{"formula": "intermetallic IrAl3", "sg": "P6_3/mmc", "case": "Pd on the Ir site, 5.56% Pd", "xc": "v2-sregTM", "D(E) averaged from about 0.4 eV below to about 0.4 eV above E_F [states/eV per atom]": 0.225}
{"formula": "tin germanide (SnGe11)", "sg": "Cm", "case": "Bi on the Sn site, 1 in 4", "xc": "GFN1-xTB (tight binding)", "D(E) averaged from about 0.4 eV below to about 0.4 eV above E_F [states/eV per atom]": 0.154}
{"formula": "intermetallic Mo3Co", "sg": "Pm-3n", "xc": "r2SCAN", "D(E) averaged from about 0.4 eV below to about 0.4 eV above E_F [states/eV per atom]": 0.871, "spin polarisation near the Fermi level [%]": -17.55, "highest spin magnetic moment among all atomic sites [Bohr magnetons]": 1.663}
{"formula": "WSeTe", "case": "Ga on the W site in a sheet, 25% Ga", "xc": "PBEsol", "D(E) averaged from about 0.4 eV below to about 0.4 eV above E_F [states/eV per atom]": 0.385}
{"formula": "tantalum niobium molybdenum selenide (Ta2Nb2MoSe10)", "sg": "R3m", "xc": "HSE06+D3(BJ)", "D(E) averaged from about 0.4 eV below to about 0.4 eV above E_F [states/eV per atom]": 0.476}
{"formula": "strontium ruthenium nickel silicide (SrRuNiSi2)", "sg": "I-4m2", "case": "Cu on the Ni site, 1 in 5", "xc": "HSE06", "D(E) averaged from about 0.4 eV below to about 0.4 eV above E_F [states/eV per atom]": 0.295}
{"formula": "Mg3CuAl3Ge2", "sg": "P31m", "xc": "SG4", "D(E) averaged from about 0.4 eV below to about 0.4 eV above E_F [states/eV per atom]": 0.276}
{"formula": "Mg4BaGe2Si", "sg": "P4/mmm", "case": "neutral Ge interstitial, 32-atom cell", "xc": "PBEsol", "D(E) averaged from about 0.4 eV below to about 0.4 eV above E_F [states/eV per atom]": 0.248}
{"formula": "intermetallic Ru5CuAl6", "sg": "C2/m", "case": "Pb on the Al site (next to 6 Al, 2 Cu and 6 Ru), 1 in 12", "xc": "r2SCAN-L", "D(E) averaged from about 0.4 eV below to about 0.4 eV above E_F [states/eV per atom]": 0.479}
{"formula": "iridium nickel tin germanide (Ir7NiSn2Ge2)", "sg": "Cm", "xc": "PBEsol", "D(E) averaged from about 0.4 eV below to about 0.4 eV above E_F [states/eV per atom]": 0.660, "energy of mixing ΔE_mix (reference states: Ir7NiGe4 and Ir7NiSn4, both in space group C2/m) [meV atom⁻¹]": 7.216}
{"formula": "intermetallic TiW7", "sg": "P-4m2", "case": "Hf on the W site (site 2 of 3), 1 in 28", "xc": "r2SCAN", "D(E) averaged from about 0.4 eV below to about 0.4 eV above E_F [states/eV per atom]": 0.660}
{"formula": "titanium cobalt germanide (TiCoGe)", "sg": "P31m", "case": "Ag on the Ti site, 1 in 9", "xc": "r2SCAN", "remark": "doubtful", "D(E) averaged from about 0.4 eV below to about 0.4 eV above E_F [states/eV per atom]": 0.614, "spin polarisation near the Fermi level [%]": 2.99, "net spin magnetic moment per cell [Bohr magnetons]": 2.903, "highest spin magnetic moment among all atomic sites [Bohr magnetons]": 1.072}
{"formula": "tungsten carbide (W4C3)", "sg": "R-3m", "case": "neutral W interstitial, 28-atom cell", "xc": "rev-vdW-DF2", "D(E) averaged from about 0.4 eV below to about 0.4 eV above E_F [states/eV per atom]": 0.443}
{"formula": "titanium molybdenum silicide (Ti2Mo3Si4)", "sg": "P2_1/c", "case": "Bi on the Si site (next to 4 Mo, 1 Si and 4 Ti), 1 in 16", "xc": "vdW-DF2", "D(E) averaged from about 0.4 eV below to about 0.4 eV above E_F [states/eV per atom]": 0.751}
{"formula": "VCrPd6", "sg": "P4/mmm", "case": "Ni substituting for Pd (next to 4 Cr and 8 Pd), 1 in 24", "xc": "SOGGA", "D(E) averaged from about 0.4 eV below to about 0.4 eV above E_F [states/eV per atom]": 1.049, "spin polarisation near the Fermi level [%]": 58.34, "net spin magnetic moment per cell [Bohr magnetons]": 14.17, "highest spin magnetic moment among all atomic sites [Bohr magnetons]": 2.991}
{"formula": "Mo2Sn2S7Te", "sg": "Cm", "case": "Se on the S site (site 4 of 5), 1 in 28", "xc": "r2SCAN-L", "D(E) averaged from about 0.4 eV below to about 0.4 eV above E_F [states/eV per atom]": 0.415}